Simulation summary

hybrid DFT (HSE06) gives a N–N defect pair (N_i–N_i) in 4H-carborundum (4H polytype, charge +1, spin 1/2, about C1 symmetry, nucleus: C with 4 Si at 1.79 to 1.91 Å, 2.79 Å from the atom with the most spin) (remark: this charge is never the stable one) a ¹³C hyperfine tensor eigenvalue with the smallest absolute value of 17.0 MHz, a middle principal component of the carbon-13 HFC tensor (ordered by magnitude) of 17.2 MHz, a largest-magnitude principal value of the ¹³C hyperfine tensor of 27.7 MHz and a core-polarization correction to the ¹³C Fermi-contact hyperfine coupling of -3.34 MHz.